Calculated properties

We ran HSE06 with spin-orbit coupling where it matters, averaged at 300 K, over all directions on AgCuBeGeS4 (space group I-4) and found that its mean hole mass in HSE06 is 1.24 mₑ.